Simulation summary

formula & symmetry & case & functional & average volume per atom [Å^3/atom] \\
\hline
ordered KAgSe0.5Te0.5 & P4mm & +2.4% uniaxial strain along [001] & revPBE & 30.7 \\